[HISS] interstitial O in amorphous In-Zn-O with an In/Zn atomic ratio of 1/5, at a site where it rests at charge 0 as a peroxide ion, with O bonded to Zn at 1.99 Å, In at 2.21 Å, and O bonded to Zn at 2.03 Å, In at 2.20 Å, In at 2.47 Å (remark: a learned potential made the glass; not checked against measurements, and a related check on crystals missed; a single hole may be bound too weakly; one site in one model; includes a lasting rearrangement of the glass): (0/−1) charge transition level below the CBM = 0.43 eV, (−1/−2) charge transition level below the CBM = 1.82 eV, (0/−1) charge transition level above the VBM = 2.60 eV, (−1/−2) charge transition level above the VBM = 1.21 eV
[ωB97M-V/C-PCM//B3LYP-D4] aqueous cleavage of the Si-O bond of Si(CH2Cl)(OH)2-OSiH3 (a cluster model of a low-k film or a silane's monolayer) by H3PO4, 1 M etchant, 3 more waters treated explicitly, associative channel (remark: this method missed its lab check; the change with temperature is unreliable): log10 of the Eyring rate constant per bond (s⁻¹) at 80 °C and 1 M etchant = -1.2, log10 of the Eyring rate constant per bond (s⁻¹) at 160 °C and 1 M etchant = -0.8
[r²SCAN] As dangling bond with one As, one Ga and one In back-bond near the Al2O3/As-terminated In0.5Ga0.5As(001) interface, 1.4 Å into the In0.5Ga0.5As from interface 2, the lower As-terminated (001) face of In0.5Ga0.5As against Al2O3, total charge 0, reaction: among the atoms of As• + HCl, a step that breaks As-H and forms As-H (remark: one path at one site in one model; not checked against measurements): initial-state energy relative to the isolated neutral dangling bond and gas-phase HCl = -0.88 eV, energy of the final state with respect to the neutral dangling bond plus free HCl = -1.00 eV, reaction energy referenced to isolated reactants, with the products fully separated = 1.85 eV
[r2SCAN+rVV10 on rescaled r2SCAN geometries] cubic Pt (Fm-3m), F–vacancy complex, vacancies in thermal equilibrium, HF and H2 partial pressures of 1 bar each, neglecting compound formation (remark: not checked against measurements; run without spin, though r2SCAN would give the crystal moments): log₁₀ solubility of F (F/host atomic ratio) at 100 °C = -44.1, log₁₀ solubility of F (F/host atomic ratio) at 400 °C = -26.0, log₁₀ solubility of F (F/host atomic ratio) at 800 °C = -17.5
[r²SCAN] amorphous InGaZnO4 with a low mass density of 5.24 g cm⁻³, 24 Zn atoms, defect-free quenched configuration #4 (remark: not checked against measurements; a learned potential made the glass): standard deviation of the initial-state Zn 1s core-level shift across atoms = 0.32 eV, most negative Zn 1s core-level binding-energy shift from the average (initial-state approximation) = -0.42 eV, largest positive deviation of the initial-state Zn 1s core-electron binding energy (CEBE) from its mean over the atoms = 0.79 eV
[RPBE] single Ru adatom on the W_0.75Zr_0.25 top layer of W(110) (remark: not checked against measurements; the added element's arrangement is assumed): lowest hopping diffusion barrier = 1.700 eV
[r²SCAN] trigonal Al3Pd2 (P-3m1), substitutional Pd on the Al sublattice paired with a single Al vacancy (remark: not checked against measurements; its lowest form is 2 × Al vacancy plus Pd interstitial; a lower path may exist): ΔVm for basal-plane hops = 3.4 Å3, harmonic TST attempt frequency (Vineyard) for basal-plane hops = 13 THz, unstable-mode frequency (magnitude) at the saddle point for a jump in the ab plane = 3.8 THz
[r²SCAN] wurtzite AlN (P6_3mc), antimony incorporated on the nitrogen sublattice (SbN), charge state 0: Al Bader charge (mean of 4 atoms, 2.4 Å from defect centre) = 2.33 e, net Bader charge of one aluminum atom located 3.1 Å from the centre of the defect = 2.40 e, N Bader charge (mean of 9 atoms, 3.2 Å from defect centre) = -2.40 e, net Bader charge of one nitrogen atom located 3.3 Å from the centre of the defect = -2.41 e, net Bader charge of one nitrogen atom located 4.8 Å from the centre of the defect = -2.42 e
[r2SCAN+rVV10 on rescaled PBEsol geometries] cubic Rh (Fm-3m), O atom adsorption on the (111) surface, surface: vicinal (332) (unreconstructed), step: B (close-packed, triangular microfacet), terrace width: 12.3 Å, coverage: 1 O/8.0 Å of step, site: mid-terrace hcp hollow, coordination: 3 Rh_terrace (remark: not checked against measurements; run without spin, though the metal is nearly magnetic): relative energy ΔE with respect to the most favorable terrace site = 0.06 eV
[r2SCAN+rVV10] atomic F adsorbed on GaAs(100)-(2×2), ending in As-S pairs, areal density of adsorbates: 0.78 nm⁻² (remark: not checked against measurements; a bond of the surface opens): adsorbate binding energy Eb (more negative = stronger binding) = -3.25 eV, energy of adsorption from half an isolated F2 molecule = -2.38 eV
[transition-state theory on rev-vdW-DF2//r2SCAN+rVV10] amorphous SiO2 with 4.1 OH per nm², reaction O-H* + Hf(NMe2)4 → O-Hf(NMe2)3* + HNMe2 (Hf(NMe2)4 = tetrakis(dimethylamido)hafnium) at a full inhibitor layer of tris(dimethylamino)(methyl)silane (bound by SiMe(NMe2)3 + H* → SiC5H15N2* + C2H7N; 1.4 per nm²), 1.45 nm² cell, gas at 10 Pa (remark: not checked against measurements; one patch of a glass that a learned potential made; the slab has a lower form; with estimated vibrations): common logarithm of the net per-site reaction rate in s⁻¹ at 150 °C, competition from other reactions ignored = -4.9, common logarithm of the net per-site reaction rate in s⁻¹ at 250 °C, competition from other reactions ignored = -5.0, common logarithm of the net per-site reaction rate in s⁻¹ at 350 °C, competition from other reactions ignored = -5.1
[r2SCAN + T-matrix and Boltzmann transport] diamond cubic Si (Fd-3m), Nb on Si's site, charge -1, 2 unpaired electrons, no free-carrier scattering, 1e20 defects/cm³ (remark: this method missed its lab check on dopants that give free carriers; leaves out scattering by the defect's spin or reorientation): average inverse phonon lifetime due to defects at 1 THz = 0.39 ns⁻¹, average inverse phonon lifetime due to defects at 1.5 THz = 2.9 ns⁻¹, average inverse phonon lifetime due to defects at 2 THz = 26 ns⁻¹, average inverse phonon lifetime due to defects at 3 THz = 100 ns⁻¹, average inverse phonon lifetime due to defects at 4 THz = 190 ns⁻¹, average inverse phonon lifetime due to defects at 6 THz = 130 ns⁻¹
[ωB97X-D3(BJ)] gaseous Ta(NMe2)2⁻, triplet, anion of: bis(dimethylamido)tantalum: Hirshfeld charge q(Ta) = -0.20 e, Hirshfeld charge per dimethylamido ligand = -0.40 e, Hirshfeld atomic spin population of tantalum = 1.94, spin population on each dimethylamido group from Hirshfeld partitioning = 0.03
[DD-PBE0] +2 charged peroxide defect (self-trapped holes) in amorphous indium gallium zinc oxide (In:Ga:Zn = 3:1:1), located within a few Å of an O atom contributing to the VBM, whose bonds were originally 1.96 Å to Zn and 1.99 and 2.23 Å to In (remark: a learned potential made the glass; not checked against measurements, and a related check on crystals missed; one site in one model): (+2/0) charge transition level below the CBM = 1.66 eV, (+2/0) charge transition level above the VBM = 1.34 eV
[RPBE//rev-vdW-DF2] conversion of Ta(NH3)I3* to Ta(NH2)(HI)I2* on N-terminated ε-TaN(10-11) (remark: this method puts whole depositions too far uphill): reaction energy with each species adsorbed separately = 1.28 eV
[rev-vdW-DF2] adsorbate-free Cu(111) surface, ordered monolayer of the phosphonic acid C10H6F17O3P (R-PO(OH)2 → RPO3H* + ½ H2, R = 1H,1H,2H,2H-perfluorodecyl), areal density 3.64 nm⁻², 2-molecule supercell (remark: this kind of calculation missed its lab check; such changes were mostly too negative): work function change upon coating = 0.50 eV